Calculated properties

Formula & Symmetry & Case & Method & Remark & Isotropic ²⁹Si hyperfine coupling a [MHz] & Axial ²⁹Si hyperfine coupling b (A∥ = a + 2b) [MHz] \\
\hline
zircon-type HfSiO₄ & - & Si_Hf-Si_Hf pair, charge +2, spin 1, about C1 symmetry, nucleus: Si with 4 O at 1.60 to 1.70 Å, 1.7 Å from the atom with the most spin & r²SCAN on HSE06 geometries & the isotropic part lacks core polarization & 17.3 & -0.40 \\
4H-SiC & - & Re_Si, 4H polytype, charge +1, spin 1, on the quasi-cubic site of Si, about C3v symmetry, nucleus: Si with 4 C at 1.87 to 1.91 Å, 3.09 Å from the atom with the most spin, mean of 3 alike & HSE06 & the isotropic part lacks core polarization & -27.7 & -2.28 \\
diamond cubic Si & Fd-3m & interstitial Rh, charge +1, spin 1, about Td symmetry, nucleus: Si with 4 Si at 2.35 to 2.36 Å, 4.54 Å from the atom with the most spin, mean of 12 alike & PBEsol on HSE06 geometries & not a gapped ground state in this method; the isotropic part lacks core polarization & -4.37 & -0.94 \\
quartz (SiO₂) & #154 & N_O-S_O pair, charge 0, spin 1/2, about C1 symmetry, nucleus: Si with 2 O at 1.61 to 1.62 Å, 1 N at 1.68 Å and 1 S at 2.09 Å, 1.68 Å from the atom with the most spin & DD-PBE0 on HSE06 geometries & the isotropic part lacks core polarization & 40.3 & -0.92 \\